HSE06 ΔSCF on r2SCAN+rVV10 geometries predicts that a surface Hf atom (bonded to 5 O and 2 F; 1.4 Å below the surface's top heavy atom; one of 4 alike) of fluorinated monoclinic HfO2(001), with 7.6 bridging F per nm² (remark: its lab check passed, but had no case like this; one of several forms of this termination; the surface is metastable, as it has a lower form; less sure for a transition metal in a compound) has a ΔE_B(Hf 4f7/2) relative to the substrate line of 0.32 eV.